Calculated properties

Q: What does PBE0-D3(BJ) give for the gas-phase reaction ZnHPh → Zn + C6H6 (remark: not checked against measurements)?
A: The ΔH_rxn at 298 K is -33.6 kJ mol⁻¹ and the entropy of reaction, ΔS_rxn (T = 298 K, P = 1 bar) is 92 J/(mol K).

Q: What does CCSD(T)//PBE0-D3(BJ) give for the gas-phase reaction TaBr5 + H2O → TaBr4(OH) + HBr (remark: not checked against measurements)?
A: The ΔH_rxn at 298 K is -5.2 kJ mol⁻¹.

Q: What does PW6B95-D3(BJ)//ωB97X-D3(BJ) give for the gas-phase abstraction Ru(EtCp)2 + CH3 → Ru(cyclo[C(CHCH3)CHCHCHCH])(EtCp) + CH4 (remark: the same calculation in ωB97M-V missed its lab check on transition metals' reaction enthalpies)?
A: The Δ_rH(298 K) is -70.5 kJ mol⁻¹.

Task: estimate the r²SCAN-D4//ωB97X-D3(BJ) result for the gas-phase insertion ZnCl2 + SiF2 → Zn(SiClF2)Cl.
Answer: Δ_rH(298 K) -159.9 kJ mol⁻¹

Task: estimate the r²SCAN-D4//PBE0-D3(BJ) result for the gas-phase reaction WO2(OtBu)2 → WO2(OH)(OtBu) + Me2C=CH2 (remark: not checked against measurements).
Answer: ΔH_rxn at 298 K 81.6 kJ mol⁻¹

Q: What does ωB97M(2)//PBE0-D3(BJ) give for the gas-phase reaction BiH2(NCO) → BiH + HNCO (remark: not checked against measurements; spin-orbit coupling is treated only roughly)?
A: The ΔH_rxn at 298 K is 23.6 kJ mol⁻¹.

Task: estimate the CCSD(T)//PBE0-D3(BJ) result for the gas-phase reaction SeH(SH) → Se + H2S (remark: not checked against measurements).
Answer: ΔH_rxn at 298 K 161.5 kJ mol⁻¹

Task: estimate the ωB97M-V//ωB97X-D3(BJ) result for Ru(CH2CHCHCH2)(CO)2 + HCl → RuH(CH2CHCHCH2)Cl(CO)2 (gas phase, oxidative addition) (remark: this method missed its lab check on transition metals' reaction enthalpies; a species has a lower, rearranged form; the path may end in a higher isomer of the product).
Answer: Δ_rH(298 K) -105.4 kJ mol⁻¹, Gibbs free energy change for the reaction at 100 °C and 1 bar -48.8 kJ mol⁻¹, Gibbs free energy change for the reaction at 200 °C and 1 bar -33.4 kJ mol⁻¹, Gibbs free energy change for the reaction at 300 °C and 1 bar -18.1 kJ mol⁻¹ and Gibbs free energy change for the reaction at 400 °C and 1 bar -2.8 kJ mol⁻¹

Q: What does ωB97M(2)//PBE0-D3(BJ) give for the gas-phase reaction SiH3(NEt2) + HF → SiH3F + HNEt2 (remark: not checked against measurements)?
A: The ΔH_rxn at 298 K is -83.0 kJ mol⁻¹.

Task: estimate the PBE0-D3(BJ)//ωB97X-D3(BJ) result for the gas-phase oxidative addition Ru(C2H5)Cp(CO) + SiH2Cl2 → Ru(SiH2Cl)(C2H5)CpCl(CO) (remark: the same calculation in ωB97M-V missed its lab check on transition metals' reaction enthalpies; the bond is only partly broken in the product).
Answer: Δ_rH(298 K) -43.4 kJ mol⁻¹

Task: estimate the r²SCAN-D4//PBE0-D3(BJ) result for the gas-phase reaction InH2(iPr) → InH + C3H8 (remark: not checked against measurements).
Answer: ΔH_rxn at 298 K -29.7 kJ mol⁻¹

Q: What does rev-vdW-DF2//PBE0-D3(BJ) give for the gas-phase reaction Al(N(CH3)2)2(CH3O) → AlH(N(CH3)2)(CH3O) + CH3NCH2 (remark: not checked against measurements)?
A: The Δ_rH(298 K) is 148.3 kJ mol⁻¹.

Task: estimate the r²SCAN-D4//PBE0-D3(BJ) result for the gas-phase reaction GaF3 + NH3 → GaF2(NH2) + HF (remark: not checked against measurements).
Answer: ΔH_rxn at 298 K 23.0 kJ mol⁻¹

Q: What does optB88-vdW//PBE0-D3(BJ) give for the gas-phase reaction Al(CH2CHCH2)(C2H5)2 → Al(CH2CHCH2) + CH3CH2CH2CH3 (remark: not checked against measurements)?
A: The Δ_rH(298 K) is 90.4 kJ mol⁻¹.

Task: estimate the CCSD(T)//PBE0-D3(BJ) result for the gas-phase reaction Bi(iPr)3 → BiH(iPr)2 + propene (remark: not checked against measurements).
Answer: ΔH_rxn at 298 K 93.4 kJ mol⁻¹

Task: estimate the CCSD(T)//ωB97X-D3(BJ) result for the gas-phase formation of RhClF5 and Al(CH3)2F from RhF6 and Al(CH3)2Cl via ligand exchange (remark: not checked against measurements).
Answer: Δ_rH(298 K) -69.3 kJ mol⁻¹

Task: estimate the rev-vdW-DF2//PBE0-D3(BJ) result for the gas-phase reaction SiCl2 → SiCl + Cl.
Answer: Δ_rH(298 K) 435.2 kJ mol⁻¹

Q: What does RPBE//PBE0-D3(BJ) give for the gas-phase reaction Al(N(CH3)2)2(Me-amd) → Al(CH3NC(CH2)NCH3)(N(CH3)2) + HN(CH3)2 (Me-amd: N,N'-dimethylacetamidinate) (remark: not checked against measurements)?
A: The Δ_rH(298 K) is 178.1 kJ mol⁻¹.

Task: estimate the r²SCAN-D4//PBE0-D3(BJ) result for the gas-phase reaction La(OEt)3 → La(OH)(OEt)2 + C2H4 (remark: not checked against measurements).
Answer: ΔH_rxn at 298 K 66.3 kJ mol⁻¹

Q: What does ωB97M-V//ωB97X-D3(BJ) give for the protolytic elimination of H2 from SiH2Cl2 + CH3OH to form SiHCl2OCH3 in the gas phase?
A: The Δ_rH(298 K) is -110.1 kJ mol⁻¹, the Gibbs free energy change for the reaction at 100 °C and 1 bar is -94.7 kJ mol⁻¹, the Gibbs free energy change for the reaction at 200 °C and 1 bar is -90.6 kJ mol⁻¹, the Gibbs free energy change for the reaction at 300 °C and 1 bar is -86.7 kJ mol⁻¹ and the Gibbs free energy change for the reaction at 400 °C and 1 bar is -83.1 kJ mol⁻¹.

Task: estimate the PW6B95-D3(BJ)//ωB97X-D3(BJ) result for the insertion reaction SiH2Cl2 + SiH2 → SiH3SiHCl2 in the gas phase.
Answer: Δ_rH(298 K) -232.6 kJ mol⁻¹

Task: estimate the ωB97M(2)//PBE0-D3(BJ) result for the gas-phase reaction As(OiPr)3 + H2O → As(OH)(OiPr)2 + iPrOH (remark: not checked against measurements).
Answer: ΔH_rxn at 298 K 6.6 kJ mol⁻¹

Q: What does ωB97M-V//ωB97X-D3(BJ) give for the gas-phase formation of SiCl3CH3 and Al(CH3)2Cl from SiCl4 and Al(CH3)3 via ligand exchange (remark: not checked against measurements)?
A: The Δ_rH(298 K) is -104.1 kJ mol⁻¹, the Gibbs free energy change for the reaction at 100 °C and 1 bar is -109.6 kJ mol⁻¹, the Gibbs free energy change for the reaction at 200 °C and 1 bar is -111.4 kJ mol⁻¹, the Gibbs free energy change for the reaction at 300 °C and 1 bar is -113.1 kJ mol⁻¹ and the Gibbs free energy change for the reaction at 400 °C and 1 bar is -114.9 kJ mol⁻¹.

Task: estimate the ωB97M-V//PBE0-D3(BJ) result for the gas-phase reaction Ti(OtBu)4 + H2O → Ti(OH)(OtBu)3 + tBuOH (remark: not checked against measurements).
Answer: ΔH_rxn at 298 K 18.0 kJ mol⁻¹, free energy change ΔG for the reaction at 298 K, 1 bar 6 kJ mol⁻¹, free energy change ΔG for the reaction at 500 K, 1 bar -5 kJ mol⁻¹ and free energy change ΔG for the reaction at 700 K, 1 bar -16 kJ mol⁻¹

Q: What does CCSD(T)//PBE0-D3(BJ) give for the gas-phase reaction cyclo[CH(CH2CH3)CH2CH2CH2CH2CH2] → cyclo[CH2CH2CH2CH2CH2CH] + C2H5?
A: The Δ_rH(298 K) is 365.6 kJ mol⁻¹.

Q: What does PBE0-D3(BJ) give for the gas-phase reaction Mo(O)HF2 → MoOF + HF (remark: not checked against measurements)?
A: The ΔH_rxn at 298 K is 223.6 kJ mol⁻¹ and the entropy of reaction, ΔS_rxn (T = 298 K, P = 1 bar) is 142 J/(mol K).

Q: What does PBE0-D3(BJ) give for the gas-phase reaction SiCl2(CH3)2 → SiCl2(CH2)(CH3) + H (remark: not checked against measurements)?
A: The Δ_rH(298 K) is 415.8 kJ mol⁻¹ and the ΔS_reaction (T = 298 K, P = 1 bar) is 137 J/(mol K).

Task: estimate the ωB97M-V//ωB97X-D3(BJ) result for PtCl2(CO) + Si2H6 → Pt(SiH3)2Cl2(CO) (gas phase, oxidative addition) (remark: this method missed its lab check on transition metals' reaction enthalpies; a species has a lower, rearranged form).
Answer: Δ_rH(298 K) -175.2 kJ mol⁻¹, Gibbs free energy change for the reaction at 100 °C and 1 bar -111.0 kJ mol⁻¹, Gibbs free energy change for the reaction at 200 °C and 1 bar -93.5 kJ mol⁻¹, Gibbs free energy change for the reaction at 300 °C and 1 bar -76.1 kJ mol⁻¹ and Gibbs free energy change for the reaction at 400 °C and 1 bar -58.8 kJ mol⁻¹

Q: What does CCSD(T)//ωB97X-D3(BJ) give for the insertion reaction HfF4 + SiH2 → Hf(SiH2F)F3 in the gas phase (remark: the same calculation in ωB97M-V missed its lab check on transition metals' reaction enthalpies)?
A: The Δ_rH(298 K) is -113.6 kJ mol⁻¹.

Task: estimate the ωB97M-V//PBE0-D3(BJ) result for the gas-phase reaction GeMe3(OEt) → GeHMe3 + MeCHO (remark: not checked against measurements).
Answer: ΔH_rxn at 298 K 104.2 kJ mol⁻¹, free energy change ΔG for the reaction at 298 K, 1 bar 56 kJ mol⁻¹, free energy change ΔG for the reaction at 500 K, 1 bar 21 kJ mol⁻¹ and free energy change ΔG for the reaction at 700 K, 1 bar -14 kJ mol⁻¹

Q: What does ωB97M(2)//PBE0-D3(BJ) give for the gas-phase reaction Pt(MeCp)Me3 + NH3 → PtMe3(NH2) + MeCpH (remark: not checked against measurements)?
A: The ΔH_rxn at 298 K is 187.6 kJ mol⁻¹.

Task: estimate the r²SCAN-D4//PBE0-D3(BJ) result for the gas-phase reaction IrCl3 + SiH4 → IrHCl2 + SiH3Cl (remark: not checked against measurements).
Answer: ΔH_rxn at 298 K -93.4 kJ mol⁻¹